Computed values

crystal & space group & case & theory & remark & defect formation enthalpy ΔHf [eV] \\
\hline
InAsO4 & Cmcm & neutral In vacancy, 36-atom cell, from the pure elements & rMS-RPBEl & doubtful: it includes the strain energy of another functional's geometry & 8.24 \\
ordered Ta0.375Nb0.625P & P1 & neutral vacant niobium site (site 1 of 3), 32-atom host supercell, chemical potentials taken from the elemental phases & r2SCAN & - & 4.78 \\
Cs2TeCl4Br2 & I4/mmm & neutral vacant chlorine site, 36-atom host supercell, chemical potentials taken from the elemental phases & SevenNet-l3i5 (machine-learned potential) & - & 1.22 \\
Hf2AgCu & P4mm & neutral vacant hafnium site (next to 4 Ag, 2 Cu and 8 Hf), 32-atom host supercell, chemical potentials taken from the elemental phases & SevenNet-l3i5 (machine-learned potential) & - & 2.13 \\
D022 MoNi3 & - & neutral vacant molybdenum site, supercell size: 36 atoms, chemical potential limit: Mo-rich & r2SCAN & - & 1.54 \\
TiMoAlC & P6_3mc & neutral vacant molybdenum site, 32-atom host supercell, chemical potentials taken from the elemental phases & HSE06 & doubtful: it includes the strain energy of another functional's geometry & 3.50 \\
TiAg3Zn12 & P4/mmm & neutral vacant zinc site (site 1 of 5), 32-atom host supercell, chemical potentials taken from the elemental phases & PBEsol & - & 1.68 \\
Ti7As2S2 & Imm2 & neutral Ti vacancy (3-fold site), 33-atom cell, from the pure elements & PBEsol & - & 2.88 \\
MgCdZnO3 & P2/m & neutral magnesium-on-zinc antisite defect (site 1 of 2), 24-atom host supercell, chemical potentials taken from the elemental phases & r2SCAN-L & doubtful: it includes the strain energy of another functional's geometry & -2.73 \\
Nb4Ru5Ir & P-1 & neutral iridium-on-niobium antisite defect (12-fold site), 30-atom host supercell, chemical potentials taken from the elemental phases & PBEsol & - & 0.66 \\
Sc3In3Al2N8 & P3m1 & neutral vacant indium site, 32-atom host supercell, chemical potentials taken from the elemental phases & PBEsol & doubtful & 6.24 \\
NpSi2 & C2/c & neutral vacant silicon site, supercell size: 24 atoms, chemical potential limit: Si-rich & PBEsol & - & 1.05 \\
Zr3Pd2In & P4/mmm & neutral vacant palladium site, 24-atom host supercell, chemical potentials taken from the elemental phases & r2SCAN & - & 2.31 \\
Li3LuBr6 & C2 & neutral vacant lithium site (site 3 of 3), 30-atom host supercell, chemical potentials taken from the elemental phases & vdW-DF-cx & doubtful: it includes the strain energy of another functional's geometry & 4.06 \\
Hf2V3Co & R-3m & neutral hafnium-on-vanadium antisite defect, 24-atom host supercell, chemical potentials taken from the elemental phases & rev-vdW-DF2 & doubtful: it includes the strain energy of another functional's geometry & 0.78 \\
ScAgGa & P31m & neutral Sc-on-Ga antisite, 27-atom cell, from the pure elements & PBEsol & - & 0.56 \\
Pd6CuGa & P4/mmm & neutral nitrogen interstitial defect, 32-atom host supercell, chemical potentials taken from the elemental phases & WC & doubtful: it includes the strain energy of another functional's geometry & 1.31 \\
Nb14MoRh & P4/mmm & neutral vacant niobium site (site 2 of 5), 32-atom host supercell, chemical potentials taken from the elemental phases & mBEEF & doubtful: it includes the strain energy of another functional's geometry & 2.59 \\
Cd4ZnS4Te & Cm & neutral vacant sulfur site (site 4 of 4), 30-atom host supercell, chemical potentials taken from the elemental phases & HSE06 & doubtful: it includes the strain energy of another functional's geometry & 3.34 \\
Sc4Pd2AgIn & R-3m & neutral vacant scandium site (8-fold site), 32-atom host supercell, chemical potentials taken from the elemental phases & HSE06 & doubtful: it includes the strain energy of another functional's geometry & 1.95 \\
AsS & P2_12_12_1 & neutral native sulfur interstitial, supercell size: 32 atoms, chemical potential limit: As-rich & LDA & doubtful: it includes the strain energy of another functional's geometry & -0.30 \\
Cd6SSe4Te & Cm & neutral Cd vacancy (site 2 of 6), 36-atom cell, from the pure elements & HSE06 & doubtful: it includes the strain energy of another functional's geometry & 4.16 \\
Co3Cu3S8 & R-3m & neutral vacant sulfur site (next to 2 Co and 2 Cu), 28-atom host supercell, chemical potentials taken from the elemental phases & PBEsol & - & 1.43 \\
TaMo4 & I4/mmm & neutral molybdenum-on-tantalum antisite defect, supercell size: 25 atoms, chemical potential limit: Ta-rich & r2SCAN & - & 0.79 \\